When CsCl-type GdAg is calculated with DFT-PBE, the theoretical energy gap is 0.00 eV. When TaAuZn [P6₃/mmc] is calculated with DFT-r2SCAN, the magnetic moment per atom is 0.00 μ_B/atom. We ran DFT-r2SCAN on Sr2AuGa3 [P-6m2] and found that its ρ is 6.23 g/cm3, its energy relative to the most stable decomposition products is 16 meV per atom and its N(EF) is 0.74 per eV per atom. We ran HSEsol on CsLu₃O₄F₂ [P-3m1] and found that its theoretical energy gap is 3.76 eV. We ran r2SCAN+rVV10 on La₄BiO₄I [C2/m] and found that its volume is 22.8 Å³/atom. We ran PBEsol+DMFT at 600 K with a fixed double counting on Zr₄CoNi₅Sn₄ [P-42m] (double counting: fixed, kelvin: 600) and found that its magnetic-ion contribution to the states at the poorer edge of the DMFT gap (0 if there is no gap or a wide band sets it) is 0.0 %. We ran DFT-PBE on ZrIBr [R-3m] and found that its ρ is 5.12 g/cm3, its energy relative to the most stable decomposition products is 35 meV per atom and its E_coh per atom is 4.04 eV/atom. We ran DFT-r2SCAN on tetragonal CsAgCl₂ and found that its K0 is 20 GPa.